Calculated properties

According to r2SCAN meta-GGA, Ti2Ir3Zn2 [C2/m, monoclinic] has a titanium 3d occupation number per atom of 2.9, a titanium 3d band centre (filled states only, Fermi level at zero) of -2.80 eV, an iridium 5d occupation number per atom of 8.1, an iridium 5d band centre (filled states only, Fermi level at zero) of -3.14 eV, a zinc 3d occupation number per atom of 10 and a zinc 3d band centre (filled states only, Fermi level at zero) of -7.31 eV.

At the r2SCAN meta-GGA level, YCu2Al5 [Immm, orthorhombic] shows an interband ε_2 at 0.5 eV of 40, an interband ε_2 at 0.75 eV of 36, an interband ε_2 at 1 eV of 39, an interband ε_2 at 1.25 eV of 38, an interband ε_2 at 1.5 eV of 34 and an interband ε_2 at 2 eV of 34.

At the r2SCAN meta-GGA level, La2Al3 [Fdd2] shows an Al–Al nearest-neighbor distance of 2.73 angstrom and a minimum lanthanum–aluminum bond distance d_min of 3.24 angstrom.

According to r2SCAN meta-GGA, LaBS3O12 [C2/c] has an E above hull of 0.0 meV per atom, a cohesive energy per atom of 5.13 eV atom⁻¹ and a D_calc of 3.17 g/cm3.